First-principles data

Formula; Symmetry; Functional; Mixing enthalpy with respect to Pc AgHgPS4 and Pc AgHgPSe4 [meV atom⁻¹]
Ag2Hg2P2Se3S5; P1; DFT (LDA); 2.086